compound, system, functional, remark, defect-induced shift of the same atom's O K-edge onset [eV], O K-edge XAS centroid shift vs. the same atom in the defect-free structure [eV]
amorphous InGaZnO4, "O atom (neighbours In at 2.11 Å (which has 5 O), In at 2.12 Å (5 O), In at 2.13 Å (5 O); 2.81 Å from the defect) at an O vacancy (charge 0; the missing O was bonded to 1 In, 1 Ga and 1 Zn; nearest metals Ga at 1.7 Å, Zn at 1.8 Å, In at 2.4 Å, Zn at 3.2 Å and In at 3.4 Å)", r²SCAN with half a core hole, such values missed their lab check; a learned potential made the glass, -0.06, -0.07